Crystal & Space group & System & Theory & Remark & Result \\
\hline
Cr at the bcc-Mo Σ17 (530)[001] symmetric tilt grain boundary & - & A = 0.87 nm² per solute & RPBE & the same calculation in r2SCAN missed its lab check & solute segregation energy to the lowest-energy site from a substitutional site in bulk Mo (negative if bound) -0.37 eV \\
wurtzite gallium nitride & - & Si-on-Ga substitution complexed with a Li-on-Ga substitution, lowest-energy structure taken separately for each charge & r2SCAN & not checked against measurements & relaxation volume in charge state 0 -3.7 Å³; strain derivative of the formation energy in charge state 0 under tensile biaxial strain in the (001) plane 39 meV/%; strain sensitivity of the defect formation energy under [100] uniaxial tensile stress, signed minimum over orientations (q = 0) 10 meV/%; highest slope of formation energy vs. tensile strain among defect orientations, uniaxial stress along [100], charge 0 15 meV/% \\
a-In-Ga-O (cation ratio In:Ga = 1:5) & - & Ga atom (bonded to 5 O; to 4 O without the defect; 3.16 Å from the defect) at an O vacancy with two H 4.0 and 5.8 Å away (charge +2; as one H on metal and a hydroxyl; the missing O was bonded to 3 Ga; the metals nearest to the vacant site are Ga at 2.1 Å, Ga at 2.2 Å, Ga at 2.6 Å, Ga at 2.8 Å and Ga at 3.0 Å) & r2SCAN & such values missed their lab check; a learned potential made the glass; includes a lasting rearrangement of the glass & C_Q (e²qQ/h) of ⁷¹Ga -21.5 MHz; quadrupolar asymmetry 0.29 \\
a-In-Zn-O (cation ratio In:Zn = 2:1) & - & O atom (neighbours Zn at 2.05 Å (which has 4 O), In at 2.10 Å (5 O), In at 2.22 Å (7 O), In at 2.24 Å (5 O); 3.9 Å from the defect) at an O vacancy holding one H (charge +1; as H on metal; the missing O was bonded to 4 In and 1 Zn; nearest metals Zn at 2.1 Å, In at 2.3 Å, In at 2.3 Å, In at 2.5 Å and In at 2.7 Å) & r2SCAN & not checked against measurements; a learned potential made the glass; without the cell's charged background, about 0.2 eV higher per unit of positive charge; with the core hole its sign may differ & initial-state O 1s binding energy relative to the average for oxygen in the defect-free film 0.48 eV; initial-state contribution to the O 1s binding energy shift, referenced to the same atom with no defect present 0.30 eV \\
Co(CH2CHCH2)(CO)3* dissociation to Co(CO)3* and CH2CHCH2* on the Si-terminated CoSi2(111) surface at a precoverage of 6.1 Co nm⁻² & - & surface cell area 1.49 nm² & RPBE//rev-vdW-DF2 & the barrier may be far too high, as the path may not begin at the reactant's lowest pose; a lower path, on which other bonds change too, may exist; only an estimate, as no saddle converged & transition-state energy referenced to the vapor-phase reactant 0.16 eV \\
amorphous Ga-Zn oxide (Ga:Zn = 5:1) & - & Ga atom (bonded to 4 O; 3.28 Å from the defect) at interstitial H (charge -1; as H on metal; nearest metals Ga at 1.5 Å, Zn at 2.0 Å, Ga at 3.0 Å, Ga at 3.3 Å and Ga at 3.3 Å) & HSE06 on r²SCAN geometries & such values missed their lab check; a learned potential made the glass; usually not the lowest form at this charge; includes a lasting rearrangement of the glass & C_Q (e²qQ/h) of ⁷¹Ga 12.1 MHz \\
sapphire (alumina) & - & Ir-on-Al substitution, charge -3, spin 1/2, about C1 symmetry, nucleus: Al with 3 O at 1.79 to 1.81 Å, 2.34 Å from the atom with the most spin & PBEsol on HSE06 geometries & this charge is never the stable one; the isotropic part lacks core polarization & isotropic component of the aluminum-27 hyperfine interaction -7.31 MHz; ²⁷Al anisotropic hyperfine constant b (A∥ = a + 2b) 0.67 MHz \\
nitrogen vacancy near the Si2N2O/Si(001) interface & - & interface 1, depth 0.4 Å into a-Si2N2O, 3 silicon neighbors & r2SCAN & one site in one model; the same calculation in HSE06 missed its lab check & disproportionation energy U_eff for 2 D^q → D^(q+1) + D^(q−1), q = 0 -0.49 eV \\
HBr adsorbed on bare RuO2(110) & - & coverage 0.85 per nm², reacted: split into Br (on Ru) and H (on O), 1 Br-H bond opened & r²SCAN+rVV10 & this method missed its lab check; the slab's magnetism is unchecked; the slab's magnetism is probably much exaggerated & E_ads for reactive adsorption from the gas phase (negative if exothermic) -2.36 eV \\
a-Ga-Zn-O (cation ratio Ga:Zn = 2:1) & - & H atom (neighbours Ga at 1.68 Å (which has 3 O), Ga at 1.73 Å (3 O); nearest O at 2.69 and 2.82 Å) at an O vacancy holding one H (charge +1; as H on metal; the missing O was bonded to 3 Ga; nearest metals Ga at 1.6 Å, Ga at 2.2 Å, Ga at 2.7 Å, Zn at 3.2 Å and Ga at 3.5 Å) & LAK on r²SCAN geometries & such values missed their lab check, which had only other elements; a learned potential made the glass & C_Q (e²qQ/h) of ²H 0.064 MHz; quadrupolar asymmetry 0.57 \\
monoclinic HfO2 & P21/c & In on Hf's site next to interstitial Cu, charge -1, spin 1/2, about C1 symmetry, nucleus: Hf with 7 O at 2.04 to 2.28 Å, 4.36 Å from the atom with the most spin & DD-PBE0 on HSE06 geometries & hardly checked against measurements for such a metal; this charge is never the stable one; the orbital term is left out, and may be large; the isotropic part lacks core polarization & A_iso(¹⁷⁷Hf) 40.2 MHz; ¹⁷⁷Hf dipolar HFC A_dip (A∥ = A_iso + 2A_dip) 1.18 MHz \\
the reaction SiH4* + Cl* → SiH3* + HCl* on Rh(211) precovered with 5.6 Cl per nm² & - & 1.07 nm² cell & harmonic transition-state theory on r²SCAN+rVV10//rev-vdW-DF2 & the same calculation in rev-vdW-DF2 missed its lab check on clean surfaces' barriers; an adsorbed state may be short-lived; only a state on top of the layer, and a chemisorbed one may have been missed; it may split as it lands; only an estimate, as no saddle converged; the slab's lower magnetic state isn't used & log₁₀(k1/s⁻¹), forward step, per site with θ = 1 for each adsorbed reactant, T = 200 °C 9.1; log₁₀(k1/s⁻¹), forward step, per site with θ = 1 for each adsorbed reactant, T = 300 °C 9.4; log₁₀(k1/s⁻¹), forward step, per site with θ = 1 for each adsorbed reactant, T = 400 °C 9.6 \\
an extra Sn atom in hydrogenated amorphous silicon, with 10% H & - & charge 0, mean over cells' lowest sites & HSE06 on r²SCAN geometries & not checked against measurements; a learned potential made the glass; the glass settled further in some cells & solution energy (atomic Sn reference) -2.78 eV \\
amorphous In-Ga-Zn oxide (In:Ga:Zn = 10:1:1) & - & O atom (neighbours Zn at 1.93 Å (which has 3 O), In at 2.03 Å (5 O), In at 2.11 Å (5 O); 3.52 Å from the defect) at an O vacancy holding one H (charge +1; as H on metal; the missing O was bonded to 3 In and 1 Zn; nearest metals In at 2.2 Å, In at 2.3 Å, Zn at 2.7 Å, In at 2.7 Å and Zn at 3.6 Å) & LAK on r²SCAN geometries & such values missed their lab check; a learned potential made the glass & ¹⁷O QCC (C_Q) 4.02 MHz; quadrupolar asymmetry 0.53 \\
amorphous Ga-Zn oxide (Ga:Zn = 1:1) & - & O atom (bonded to 2 Ga and 1 Zn; 3.09 Å from the defect) at interstitial H (charge +1; as a hydroxyl; nearest metals Ga at 2.3 Å, Ga at 2.3 Å, Zn at 2.4 Å, Ga at 2.7 Å and Zn at 3.0 Å) & LAK on r²SCAN geometries & such values missed their lab check; a learned potential made the glass; includes a lasting rearrangement of the glass & ¹⁷O QCC (C_Q) 5.05 MHz \\
Fe4 cluster adsorbed on monolayer MoSe2 & - & unreacted on the surface & r²SCAN+rVV10 & this method missed its lab check; rests on an intact structure that is metastable against reacting with the surface; the flat form isn't level & E(heaped or upright) − E(flat-lying) -0.38 eV \\